With DD-PBE0 on HSE06 geometries, we obtain for Sr on Hf's site next to Y on Hf's site in HfZrO4 (Pc) (polar orthorhombic phase, Hf and Zr in alternate (001) planes, charge 0, spin 1/2, about C1 symmetry, nucleus: O with 2 Zr at 2.07 to 2.26 Å, 1 Hf at 2.15 Å and 1 O at 2.30 Å, 2.3 Å from the atom with the most spin) (remark: a lower, rearranged state exists) an isotropic ¹⁷O HFCC of -41.7 MHz, an anisotropic ¹⁷O hyperfine coupling constant b (A∥ = a + 2b) of -43.5 MHz, an electric quadrupole interaction constant eQV_zz/h of O-17 of -3.88 MHz and a net spin within the atom's Voronoi cell of 0.264 electrons.